Computed values

With LAK on r2SCAN geometries, we obtain for an O atom (bonded to 3 In at 2.10 to 2.15 Å) in amorphous In-Ga-Zn oxide (In:Ga:Zn = 3:1:1) (defect-free, quenched sample 8) (remark: such values missed their lab check; a learned potential made the glass) a C_Q(¹⁷O) of 3.00 MHz.